formula; space group; system; theory; energy of carbon adsorption with the revised Perdew–Burke–Ernzerhof (RPBE) functional [eV]; energy of oxygen adsorption with the revised Perdew–Burke–Ernzerhof (RPBE) functional [eV]; RPBE adsorption energy of C relative to that of O [eV]
Fe₃Si(111); Pm-3m; -; RPBE; 2.36; -0.13; 2.49
Co₂FeGa(110); Fm-3m; slab: large; RPBE; 1.57; -0.24; 1.81